Computed values

wurtzite Al0.67Sc0.33N with Zn on 8.33% of the cation sites and Si on 8.33% of the cation sites, stress-free, one quasi-random Al24Sc16Si4Zn4N48 cell, single domain / r2SCAN meta-GGA (remark: not checked against measurements) / piezoelectric coefficient e33: 2.37 C/m² / piezoelectric coefficient e31: -0.68 C/m² / piezoelectric coefficient e15: -0.26 C/m² / e31,f piezoelectric coefficient of a substrate-clamped film: -2.10 C/m²
isolated Mo adatom on Cu(100) with 25% In in the top layer / r2SCAN+rVV10 (remark: this method missed its lab check on metal adatoms; functionals disagree on its spin; the added element's arrangement is assumed; one such structure, met by chance) / E_ad from the free atom, after surface incorporation or rearrangement: -3.462 eV
CH* dissociation to C* and H* on the N/Ti termination of TiN(100) / harmonic transition-state theory on r2SCAN+rVV10//rev-vdW-DF2 (remark: the same calculation in rev-vdW-DF2 missed its lab check on barriers) / log10 of the forward rate constant in s⁻¹ at 200 °C: -0.9 / log10 of the forward rate constant in s⁻¹ at 300 °C: 1.7 / log10 of the forward rate constant in s⁻¹ at 400 °C: 3.5 / log₁₀(k_−1/s⁻¹), reverse step, per site with θ = 1 for each reacting adsorbate, T = 300 °C: 8.3
the gas-phase dissociative electron attachment e⁻ + W(NH3) → W⁻ + NH3 / CCSD(T)//ωB97X-D3(BJ) (remark: not checked against measurements) / minimum energy thermochemically required for the reaction at 0 K: -0.04 eV
Ar–Ar pair (neutral atoms, isolated), lowest electronic state found, relative to the separate atoms / scalar-relativistic ωB97M-V (remark: the same calculation in r2SCAN missed its lab check on noble gases' repulsion below 80 eV) / pair potential V(r) at r = 1 Å: 95.45 eV / pair potential V(r) at r = 1.1 Å: 65.17 eV / pair potential V(r) at r = 1.2 Å: 46.93 eV / pair potential V(r) at r = 1.3 Å: 36.13 eV / pair potential V(r) at r = 1.4 Å: 27.97 eV / pair potential V(r) at r = 1.5 Å: 21.11 eV
gaseous BO2⁺, triplet, cation of: boron dioxide / ωB97X-D3(BJ) / stockholder (Hirshfeld) charge on B: 0.72 e / per-atom O Hirshfeld charge: 0.14 e / net Hirshfeld spin population at the B site: 0.06 / Hirshfeld N_α − N_β for each O atom: 0.97
monoclinic (P21/c) Hf0.5Zr0.5O2, clamped to the polar phase's (011) plane at +1% biaxial strain, in its own lowest orientation, one quasi-random Hf16Zr16O64 cell / r2SCAN+rVV10 (remark: not checked against measurements) / mean static k value at fixed strain: 20.2 / static permittivity normal to the film (at fixed strain, with its long axis in the film's plane and its twofold axis at about 45° to the film's normal): 22.1 / direction-averaged optical permittivity: 4.80 / lowest principal static dielectric constant at constant strain: 15.5 / middle principal static relative permittivity at fixed strain: 22.1 / largest principal static ε_r at constant strain: 23.0
BAs [F-43m], extrinsic (extra-plane) stacking fault on (111), repeated every 53 Å / r2SCAN meta-GGA (remark: not checked against measurements; a shift away from the gap comes only from the repetition) / computed decrease in band gap: 0.005 eV / valence band maximum relative to that of the perfect crystal: 0.037 eV / conduction-band-edge shift with respect to the defect-free crystal, ΔE_CBM: 0.032 eV
gas-phase DI channel e⁻ + PF4 → 2e⁻ + PF3⁺ + F / PBE0-D3(BJ)//ωB97X-D3(BJ) (remark: not checked against measurements) / minimum energy thermochemically required for the reaction at 0 K: 13.65 eV
atomic O on the Al-terminated γ-TiAl(110) surface, indices of the four-atom cell, the most weakly bound atom of an adsorbed layer of 4.4 O atoms/nm² (3 per cell), with the others left on the surface, most stable site / rev-vdW-DF2 / lowest of the three vibrational frequencies of O (host atoms fixed): 284 cm-1 / ν_mid(O) (middle of 3 modes, fixed host): 398 cm-1 / wavenumber ν̃ of the highest of three localised oxygen vibrations in a static lattice: 619 cm-1
HfBr3 adsorbed on HfN(100) exposing both Hf and N atoms / rev-vdW-DF2 / nearest-neighbour Hf_ads–N_surf distance: 2.10 angstrom / nearest-neighbor distance from adsorbate Hf to surface Hf: 3.12 angstrom / nearest-neighbour Br_ads–Hf_surf distance: 2.76 angstrom / longest Hf-Br bond length in the adsorbate: 2.72 angstrom
bare cubic TaN(100), distorted, MoO2Cl2 adsorbed, 1.54 nm² cell / rev-vdW-DF2//r2SCAN+rVV10 (remark: not checked against measurements; its electronic state is in doubt; the ideal slab's distortion is peculiar to this cell) / molecular adsorption energy (negative if bound): -5.81 eV
Al3Lu [Pm-3m], Cl substituting for Lu / LAK + defect scattering theory (remark: not checked against measurements) / residual resistivity increase per at.% of defects, dilute limit: 11.0 μΩ cm per at.%
ordered Sc0.125Al0.875N [Cm], Mo substituting for Al, an ordered alloy, on the 2a site with 4 N neighbours at a mean 1.91 Å / HSE06 hybrid DFT / ZPL for capture of a valence-band hole (initial charge state 0): 3.49 eV / Franck–Condon shift for hole capture at charge 0: 0.88 eV / mean phonon energy ħω for hole capture at q = 0: 74 meV / Huang–Rhys factor S (lower bound, hole capture, q = 0): 11.9 / classical barrier for nonradiative hole capture in charge state 0: 1.94 eV / luminescence peak if a centre of charge 0 captures a hole radiatively: 2.61 eV
α-cristobalite SiO2(101) with 4.9 single silanols per nm², Si atom (in C3H7ClSi; bonded to C and Cl, and to O of the surface) of the adsorbed product of the step O-Si(nPr)Cl2* + H → O-Si(nPr)Cl* + HCl (earlier: Si(nPr)Cl3 binds at O-H and loses Cl as HCl), coverage 0.61 per nm² / PBEsol ΔSCF on r2SCAN+rVV10 geometries (remark: not checked against measurements; the product may have lower forms) / core-level Si 2p3/2 binding-energy shift (relative to Si bonded to C and 3 Cl in gaseous Si(nPr)Cl3): -1.17 eV
reaction GaCl3(CO)(g) → GaCl3(g) + CO(g) / B2GP-PLYP-D3(BJ)//ωB97X-D3(BJ) (remark: not checked against measurements) / BDE at 0 K: 0.35 eV